DFT (r2SCAN) run on InGaZnO4 (amorphous, quench rate = 270 K/ps), O atom (bonded to 1 In, 1 Ga and 1 Zn; 3.28 Å from the defect) at an O vacancy holding two H (charge 0; as two H on metals; the missing O was bonded to 3 Zn; nearest metals Zn at 1.6 Å, Zn at 2.1 Å, Zn at 2.3 Å, Zn at 3.1 Å and In at 3.7 Å) (remark: such values missed their lab check; a learned potential made the glass) finished: quadrupole coupling C_Q of ¹⁷O = 5.15 MHz, field-gradient asymmetry η = 0.67
DFT (r2SCAN) run on In-Ga-Zn oxide (amorphous, 2:1:3 metal atomic ratio), O atom (bonded to 1 In, 1 Ga and 2 Zn at 1.86 to 2.32 Å), pristine, quenched model 2 (remark: such values missed their lab check; a learned potential made the glass; the sign means little, as η is near 1) finished: quadrupole coupling C_Q of ¹⁷O = -2.19 MHz, field-gradient asymmetry η = 0.91
DFT (r2SCAN) run on In-Ga-Zn oxide (amorphous, 2:1:1 metal atomic ratio), O atom (bonded to 2 In and 1 Ga at 1.83 to 2.21 Å), pristine, quenched model 5 (remark: such values missed their lab check; a learned potential made the glass) finished: quadrupole coupling C_Q of ¹⁷O = 5.10 MHz, field-gradient asymmetry η = 0.47
LAK on r2SCAN geometries run on In-Ga-Zn oxide (amorphous, 3:1:1 metal atomic ratio), O atom (bonded to 1 In, 1 Ga and 2 Zn; 3.94 Å from the defect) at interstitial H (charge -1; as H on metal; nearest metals In at 1.9 Å, In at 1.9 Å, Ga at 2.7 Å, Zn at 3.0 Å and Zn at 3.0 Å) (remark: such values missed their lab check; a learned potential made the glass; usually not the lowest form at this charge; includes a lasting rearrangement of the glass) finished: quadrupole coupling C_Q of ¹⁷O = -3.33 MHz
HSE06 on r2SCAN geometries run on amorphous indium zinc oxide with an atomic In:Zn ratio of 1:5, O atom (bonded to 1 In and 3 Zn; 3.15 Å from the defect) at an O vacancy holding one H (charge +1; as H on metal; the missing O was bonded to 4 Zn; nearest metals Zn at 1.8 Å, Zn at 1.8 Å, Zn at 2.4 Å, Zn at 2.9 Å and Zn at 3.1 Å) (remark: such values missed their lab check; a learned potential made the glass) finished: quadrupole coupling C_Q of ¹⁷O = -2.27 MHz
DFT (r2SCAN) run on amorphous In-Ga-Zn oxide (In:Ga:Zn = 2:2:1), O atom (of a hydroxyl; neighbours In at 2.17 Å (which has 6 O), In at 2.24 Å (6 O), In at 2.28 Å (6 O); H at 0.988 Å; 0.99 Å from the defect) at interstitial H (charge +1; as a hydroxyl; nearest metals In at 2.3 Å, Ga at 2.6 Å, In at 2.6 Å, In at 2.7 Å and Ga at 2.9 Å) (remark: such values missed their lab check; a learned potential made the glass) finished: quadrupole coupling C_Q of ¹⁷O = -4.36 MHz, field-gradient asymmetry η = 0.66
r2SCAN with semicore states run on amorphous indium zinc oxide with an atomic In:Zn ratio of 1:1, O atom (bonded to 4 In at 2.07 to 2.36 Å), pristine, quenched model 4 (remark: such values missed their lab check; a learned potential made the glass) finished: quadrupole coupling C_Q of ¹⁷O = 2.97 MHz
DFT (r2SCAN) run on In-Ga-Zn oxide (amorphous, 1:1:4 metal atomic ratio), O atom (neighbours Zn at 1.95 Å (which has 4 O), In at 2.11 Å (5 O), In at 2.18 Å (5 O), Zn at 2.21 Å (5 O); 2.82 Å from the defect) at an O vacancy (charge +2; the missing O was bonded to 1 In and 3 Zn; nearest metals Zn at 2.4 Å, Zn at 2.4 Å, Zn at 2.4 Å, In at 2.6 Å and Zn at 3.1 Å) (remark: such values missed their lab check; a learned potential made the glass; includes a lasting rearrangement of the glass) finished: quadrupole coupling C_Q of ¹⁷O = -3.75 MHz, field-gradient asymmetry η = 0.32
HSE06 on r2SCAN geometries run on Ga2O3 in the amorphous phase, O atom (bonded to 3 Ga; 3.90 Å from the defect) at interstitial H (charge -1; as H on metal; nearest metals Ga at 1.5 Å, Ga at 1.9 Å, Ga at 2.9 Å, Ga at 3.2 Å and Ga at 3.3 Å) (remark: such values missed their lab check; a learned potential made the glass; usually not the lowest form at this charge) finished: quadrupole coupling C_Q of ¹⁷O = 4.68 MHz
LAK on r2SCAN geometries run on amorphous indium gallium oxide with an atomic In:Ga ratio of 1:1, O atom (bonded to 3 In and 1 Ga; 3.95 Å from the defect) at interstitial H (charge -1; as H on metal; nearest metals Ga at 1.7 Å, In at 2.0 Å, Ga at 3.3 Å, In at 3.3 Å and In at 3.4 Å) (remark: such values missed their lab check; a learned potential made the glass; usually not the lowest form at this charge) finished: quadrupole coupling C_Q of ¹⁷O = -2.99 MHz
DFT (r2SCAN) run on In-Ga-Zn oxide (amorphous, 2:1:2 metal atomic ratio), O atom (bonded to 2 In and 2 Zn; 2.77 Å from the defect) at interstitial H (charge -1; as H on metal; nearest metals Zn at 1.8 Å, In at 1.9 Å, Zn at 2.4 Å, In at 3.3 Å and Zn at 3.4 Å) (remark: such values missed their lab check; a learned potential made the glass; usually not the lowest form at this charge) finished: quadrupole coupling C_Q of ¹⁷O = -2.04 MHz, field-gradient asymmetry η = 0.83
DFT (r2SCAN) run on amorphous In-Ga-Zn oxide (In:Ga:Zn = 1:1:2), O atom (bonded to 1 In, 1 Ga and 2 Zn; to 1 In, 1 Ga and 1 Zn without the defect; 2.76 Å from the defect) at interstitial H (charge -1; as H on metal; nearest metals Zn at 1.7 Å, In at 2.0 Å, Zn at 2.5 Å, Ga at 3.1 Å and Zn at 3.1 Å) (remark: such values missed their lab check; a learned potential made the glass; usually not the lowest form at this charge) finished: quadrupole coupling C_Q of ¹⁷O = -2.30 MHz, field-gradient asymmetry η = 0.74
LAK on r2SCAN geometries run on In-Ga-Zn oxide (amorphous, 3:1:2 metal atomic ratio), O atom (bonded to 1 Ga and 3 Zn at 1.92 to 2.02 Å), pristine, quenched model 3 (remark: such values missed their lab check; a learned potential made the glass) finished: quadrupole coupling C_Q of ¹⁷O = 0.78 MHz
LAK on r2SCAN geometries run on In-Ga-Zn oxide (amorphous, 4:1:1 metal atomic ratio), O atom (bonded to 4 In; 3.49 Å from the defect) at interstitial H (charge -1; as H on metal; nearest metals In at 1.8 Å, In at 2.0 Å, In at 2.9 Å, In at 3.0 Å and Ga at 3.0 Å) (remark: such values missed their lab check; a learned potential made the glass; usually not the lowest form at this charge) finished: quadrupole coupling C_Q of ¹⁷O = -2.66 MHz
DFT (r2SCAN) run on amorphous In-Ga-Zn oxide (In:Ga:Zn = 1:3:2), O atom (bonded to 2 In, 1 Ga and 1 Zn; 2.91 Å from the defect) at an O vacancy holding one H (charge -1; as H on metal; the missing O was bonded to 1 In, 1 Ga and 1 Zn; nearest metals Zn at 1.5 Å, Ga at 1.6 Å, In at 2.4 Å, Ga at 3.1 Å and Zn at 3.3 Å) (remark: such values missed their lab check; a learned potential made the glass; the structure isn't a minimum in HSE06; metals trap two of the electrons, and in HSE06 such forms are almost never as stable as charge +1) finished: quadrupole coupling C_Q of ¹⁷O = 2.49 MHz, field-gradient asymmetry η = 0.82
HSE06 on r2SCAN geometries run on amorphous indium gallium oxide with an atomic In:Ga ratio of 3:1, O atom (bonded to 3 In and 1 Ga at 1.88 to 2.39 Å), pristine, quenched model 2 (remark: such values missed their lab check; a learned potential made the glass) finished: quadrupole coupling C_Q of ¹⁷O = -3.10 MHz
DFT (r2SCAN) run on amorphous indium zinc oxide with an atomic In:Zn ratio of 5:1, O atom (bonded to 3 In; 2.97 Å from the defect) at interstitial H (charge -1; as H on metal; nearest metals In at 1.9 Å, In at 2.0 Å, In at 2.7 Å, In at 2.9 Å and In at 3.4 Å) (remark: such values missed their lab check; a learned potential made the glass; usually not the lowest form at this charge; includes a lasting rearrangement of the glass) finished: quadrupole coupling C_Q of ¹⁷O = 4.62 MHz, field-gradient asymmetry η = 0.26
DFT (r2SCAN) run on amorphous indium zinc oxide with an atomic In:Zn ratio of 1:3, O atom (bonded to 2 In and 2 Zn; 3.72 Å from the defect) at interstitial H (charge -1; as a hydroxyl; nearest metals Zn at 2.3 Å, Zn at 2.3 Å, Zn at 2.4 Å, Zn at 2.5 Å and Zn at 2.7 Å) (remark: such values missed their lab check; a learned potential made the glass; it may ionize in a larger cell; metals trap two of the electrons, and in HSE06 such forms are almost never as stable as charge +1; includes a lasting rearrangement of the glass) finished: quadrupole coupling C_Q of ¹⁷O = -3.48 MHz, field-gradient asymmetry η = 0.64
DFT (r2SCAN) run on In-Ga-Zn oxide (amorphous, 10:1:1 metal atomic ratio), O atom (bonded to 4 In at 2.12 to 2.43 Å), pristine, quenched model 1 (remark: such values missed their lab check; a learned potential made the glass) finished: quadrupole coupling C_Q of ¹⁷O = 2.08 MHz, field-gradient asymmetry η = 0.40
LAK on r2SCAN geometries run on In-Ga-Zn oxide (amorphous, 5:1:3 metal atomic ratio), O atom (bonded to 2 In and 2 Zn; 2.52 Å from the defect) at an O vacancy (charge 0; the missing O was bonded to 2 In and 2 Zn; nearest metals In at 1.4 Å, Zn at 1.8 Å, Zn at 2.6 Å, In at 2.6 Å and Zn at 3.1 Å) (remark: such values missed their lab check; a learned potential made the glass; the sign means little, as η is near 1) finished: quadrupole coupling C_Q of ¹⁷O = 1.89 MHz
LAK on r2SCAN geometries run on amorphous gallium zinc oxide with an atomic Ga:Zn ratio of 1:1, O atom (bonded to 1 Ga and 2 Zn at 1.85 to 1.97 Å), pristine, quenched model 2 (remark: such values missed their lab check; a learned potential made the glass) finished: quadrupole coupling C_Q of ¹⁷O = 5.32 MHz
LAK on r2SCAN geometries run on In-Ga-Zn oxide (amorphous, 4:2:3 metal atomic ratio), O atom (bonded to 2 In, 1 Ga and 1 Zn; 2.95 Å from the defect) at an O vacancy (charge 0; the missing O was bonded to 2 In and 2 Zn; nearest metals In at 2.1 Å, Zn at 2.1 Å, Zn at 2.6 Å, In at 3.2 Å and In at 3.5 Å) (remark: such values missed their lab check; a learned potential made the glass; it may ionize in a larger cell; includes a lasting rearrangement of the glass) finished: quadrupole coupling C_Q of ¹⁷O = -2.72 MHz